When a surface Ir atom (bonded to 9 Ir, and to 2 C of the adsorbate; 1.1 Å below the adsorbate-free surface's top heavy atom; one of 2 alike) beside intact adsorbed aniline on Ir(111) with one fcc-bound O atom per four top-layer Ir atoms (2×2 periodicity) (adsorbed at a surface density of 0.98 × 10¹⁴ per cm²) is calculated with r²SCAN ΔSCF on r²SCAN+rVV10 geometries (remark: its lab check passed, but had no case like this; a bond of the surface opens), the Ir 4f7/2 BE (vs. E<sub>F</sub>, one-point calibration to experiment) is 60.74 eV, the ΔE<sub>B</sub>(Ir 4f7/2) relative to the substrate line is -0.07 eV, the Ir 4f7/2 CLS in the initial-state approximation, relative to the substrate peak is -0.27 eV and the final-state (screening) contribution to the Ir 4f7/2 binding energy shift from the substrate line is 0.20 eV.